rev-vdW-DF2 predicts that atomic Cl on the Ru(10-10) surface (1.4 Cl atoms/nm², most stable site) has a maximum displacement of the host atoms of 0.07 Å and a deformation energy E_def of the host lattice of 0.07 eV.